amorphous In-Ga-Zn oxide (In:Ga:Zn = 10:1:1), In atom (neighbours O at 2.03, 2.09, 2.09 and 2.24 Å; nearest metal In at 3.15 Å; 2.23 Å from the defect) at an O vacancy (charge +1; the missing O was bonded to 3 In and 1 Zn; nearest metals In at 2.2 Å, In at 2.2 Å, Zn at 2.7 Å, In at 2.8 Å and Zn at 3.7 Å); DFT-r2SCAN (remark: not checked against measurements; a learned potential made the glass; this method's Ga and In couplings were 30 to 70% too small in two measured radicals; the isotropic part lacks core polarization; this form is never the stable one in HSE06); isotropic ¹¹⁵In hyperfine coupling 267 MHz; principal ¹¹⁵In hyperfine value (smallest in size) 248 MHz; principal ¹¹⁵In hyperfine value (middle in size) 249 MHz; principal ¹¹⁵In hyperfine value (largest in size) 305 MHz